compound; symmetry; method; incompressibility [GPa]
NiCuSrP2; I-4m2; HSE06; 106
In5P2AsBi2; R3m; MACE-MPA-0 (machine-learned potential); 46